Computed values

* Na3Pb2 [C2/m], +3% shear strain between [001] and [010]: LDA calculated band gap E_g 0.00 eV
* Sn₂STe [P4/mmm, no. 123]: AM05 calculated band gap E_g 0.00 eV